DFT results

[DFT (r2SCAN)] Mg-doped Σ3 (111)[1-10] symmetric tilt grain boundary of fcc Al, energetically preferred site, 0.83 nm² of boundary area per solute atom: nearest Al neighbor distance of the Mg solute = 2.85 Å, Q_Bader(Mg solute) = 1.55 e, V_Vor(Mg solute) = 16.6 Å^3